Calculated properties

## CaInF$_3$ [R3m]
an optimally tuned hybrid (PBE-based) results
tuned fraction of short-range exact exchange: 52.3 %
quadratic spread of the Wannier function used to tune the functional: 3.92 Å²

## Ga3AlN4 [Pmn21]
an optimally tuned hybrid (PBE-based) results
tuned fraction of short-range exact exchange: 24.0 %
quadratic spread of the Wannier function used to tune the functional: 1.74 Å²

## LuCuZn2Te4 [R3m]
an optimally tuned hybrid (PBE-based) results
tuned fraction of short-range exact exchange: 37.3 %
quadratic spread of the Wannier function used to tune the functional: 3.25 Å²

## cubic Y$_2$O$_3$ [Ia$\bar{3}$]
an optimally tuned hybrid (PBE-based) results
tuned fraction of short-range exact exchange: 27.1 %
quadratic spread of the Wannier function used to tune the functional: 1.20 Å²